## AlN, defect pair of substitutional Li on the Al site and an interstitial H atom, charge +1, Cs symmetry
PBEsol at r²SCAN's lattice results
remark: the ground state's spin is unsure
length of the defect's H-N bond: 1.027 Å
H...N separation between the hydrogen of the defect and the closest acceptor it points towards: 2.565 Å
length of the defect's Li-H bond: 1.899 Å

## hexagonal BN, defect pair of substitutional Be on the B site and an interstitial H atom, at the measured lattice, charge 0, Cs symmetry
DFT-r2SCAN results
length of the defect's H-N bond: 1.029 Å
H...N separation between the hydrogen of the defect and the closest acceptor it points towards: 2.38 Å
total spin moment m_spin: 0 μ_B